Computed values

Sr₂ScHfO₆ (C2/m) by r2SCAN => E_f -3.3 eV atom⁻¹
K₃TcO₃ (Cmcm) by r2SCAN => VB1–VB2 splitting in the spin channel of the VBM 0.17 eV